Calculated properties

Compound; Symmetry; Case; Functional; Result
MoWTa2Se8; P3m1; -; rSCAN; DOS near E_F (about ±0.4 eV) 0.334 states/eV per atom
BaSr3Pd; I4mm; -; LDA (VWN); DOS near E_F (about ±0.2 eV) 0.721 states/eV per atom
rhombohedral BiBa2SbO6; -; (0001) plane strained biaxially by +1%; PBEsol+D3(BJ); calculated band gap 1.69 eV
VCaB4; P6/mmm; -; PBEsol; cell volume per atom 9.5 Å³ per atom